First-principles data

crystal, space group, case, theory, remark, surface energy [J/m²]
(001) Pt₂Ag₃ surface, "I4/mmm, tetragonal", t_film = 10.3 Å, HISS, doubtful: it includes the strain energy of another functional's geometry, 0.9
Ta3MoN4, P2/m, "(110) surface, 7.5 Å film", GGA-PBEsol, -, 2.5
(001) Y₃Ge₂Si₂ surface, "C2/m, monoclinic", t_film = 13.4 Å, HSE, doubtful: it includes the strain energy of another functional's geometry, 1.0
Pb4SnTe5, I4/mmm, "(100) surface, 6.8 Å film", GGA-PBEsol, -, 0.5
(100) Sr₄BiTe₂Br surface, "I4/mmm, tetragonal", t_film = 16.4 Å, HSE, -, 0.3
(001) Ba₃Au₄Cu₂ surface, "C2/m, monoclinic", t_film = 8.7 Å, HSE, doubtful: it includes the strain energy of another functional's geometry, 0.5
Mo3InS3, P63/m, "(0001) surface, 8.8 Å film", SCAN+rVV10, doubtful: it includes the strain energy of another functional's geometry, 1.1
(101̄1) La₄Ga₂Al surface, "R3̄m, rhombohedral", t_film = 4.4 Å, HSE, doubtful: it includes the strain energy of another functional's geometry, 0.8
(101̄0) MgNi₃ surface, "P6₃/mmc, hexagonal", t_film = 8.9 Å, r²SCAN, -, 1.6
Ta4InSe4S4, F-43m, "(001) surface, 15.6 Å film", GGA-PBEsol, -, 0.3
(112̄0) ordered Rb₀.₅K₂.₅As surface, "P3m1, trigonal", t_film = 5.8 Å, GGA-PBEsol, -, 0.2
(100) Bi₂Se₃ surface, "P2₁/m, monoclinic", t_film = 14.4 Å, r²SCAN, -, 0.1
Sc3Ni2Ga, P4/mmm, "(110) surface, 6.7 Å film", r²SCAN, -, 1.4
(010) Ba₃Pd₂Cu₂ surface, "C2/m, monoclinic", t_film = 4.4 Å, HISS, doubtful: it includes the strain energy of another functional's geometry, 0.5
IrCoGa2, P4/mmm, "(110) surface, 8.3 Å film", GGA-PBEsol, -, 1.6
CoCu2Al3, P3m1, "(11-20) surface, 5.4 Å film", r²SCAN, -, 1.5